Computed values

Crystal, Space group, Functional, Bulk modulus [GPa]
HfTaNb2S2, P4mm, MS2, 83
RbKZrCl3F3, P-3, r²SCAN, 13